Calculated properties

With rev-vdW-DF2, we obtain for the surface reaction RuO(CH2CHCHCH2)_ads → RuO_ads + CH2CHCHCH2_ads over Ru(0001) a transition-state Ru–C bond length for the bond being broken of 3.06 Å, an absolute value of the transition-state imaginary frequency, frozen slab of 30 cm-1, a net Bader charge of the adsorbate at the transition state of -0.49 e and a zero-point energy contribution to the forward activation barrier of -0.04 eV.

Calculations on the reaction Ru(acac)2* → Ru(acac)* + acac* on Al-terminated RuAl(100) (acac: acetylacetonate) with rev-vdW-DF2 yield a transition-state Ru–C bond length for the bond being broken of 3.15 Å, an absolute value of the transition-state imaginary frequency, frozen slab of 59 cm-1, a net Bader charge of the adsorbate at the transition state of -3.64 e and a zero-point energy contribution to the forward activation barrier of -0.01 eV.